Simulation summary

formula & space group & system & method & remark & result \\
\hline
MgCu3Zn2 & - & (10-10) film, about 11 Å thick, with Pt for the outermost Cu & r2SCAN & - & calculated band gap 0.00 eV \\
MnNi6Ga & P-6m2 & - & PBEsol & - & lattice constant a 4.980 Å; c-axis length 4.053 Å; average nearest-neighbor distance around Ni (CN = 12) 2.486 Å \\
A15 Mo3Al & Pm-3n & Bi substituting for Mo, 16.7% Bi & PBEsol & - & electronic DOS in a window of about ±0.4 eV centered on the Fermi energy 0.771 states/eV per atom \\
La4Ru4SnGeSi2 & I4mm & - & r2SCAN+SOC & - & average volume per atom 22.7 Å³ per atom \\
ordered InSbSe$_{1.5}$Te$_{1.5}$ & C2/m & two-dimensional (2D) nanosheet, 1 layer & rVV10 & doubtful & vacuum work function 5.56 eV \\
La2Pd2Sn & P4/mbm & (100) surface, 11.7 Å film & HSE06 & - & electronic DOS in a window of about ±0.2 eV centered on the Fermi energy 0.435 states/eV per atom \\
GeP$_2$Zr$_4$ & P2$_1$/m & neutral zirconium-site vacancy (next to 2 Ge and 2 P), 28-atom cell & HSE12s & - & electronic DOS in a window of about ±0.4 eV centered on the Fermi energy 0.440 states/eV per atom \\
Ag$_2$In$_9$Sr$_3$ & C2/m & neutral indium interstitial, 28-atom cell, from the pure elements & LDA & doubtful: it includes the strain energy of another functional's geometry & defect formation energy 0.54 eV \\
FeMnPtTi(110) slab & F$\bar{4}$3m & 8.5 Å film & AM05 & doubtful & electronic DOS in a window of about ±0.2 eV centered on the Fermi energy 0.869 states/eV per atom; electron spin polarization in an energy window around E$_F$ -5.37 %; maximum local spin moment 3.546 μ_B \\
B$_2$V & - & thin (10$\bar{1}$1)-oriented layer, about 8 Å thick & HSE06 & - & electronic DOS in a window of about ±0.2 eV centered on the Fermi energy 0.176 states/eV per atom \\
ordered In$_{0.5}$Al$_{0.5}$ScO$_3$ & Cm & - & LDA & - & electron band mass 0.48 mₑ \\
ordered Mg$_{0.4}$Cd$_{0.6}$S$_{0.8}$Se$_{0.2}$(11$\bar{2}$0) slab & R3m & 6.2 Å film & LDA & - & ionization energy 5.89 eV \\
AlNNiO(101) slab & P4/nmm & 15.6 Å film & LDA & - & vacuum work function 4.46 eV \\
KLa$_2$O$_6$Ta & C2/m & neutral potassium-site vacancy, 40-atom cell, from the pure elements & MACE-MPA-0+D3(BJ) (machine-learned potential) & - & defect formation energy 2.23 eV \\
sodalite-type Al$_6$Ca$_4$O$_{13}$ & - & aluminum-site tin, 1 in 12 & r2SCAN & - & total spin magnetic moment of the cell 1 μ_B; maximum local spin moment 0.135 μ_B \\
InScZn(10$\bar{1}$0) slab & P$\bar{6}$2m & 13.1 Å film & HSE06 & - & calculated band gap 0.00 eV \\